DFT results

Compound & Symmetry & Theory & Formation energy [eV/atom] & measured \\
\hline
hexagonal WN & P-6m2 & GGA-PBEsol & -0.30 & formation enthalpy -24.5 kJ/mol (δ, WC-type, 298 K) \\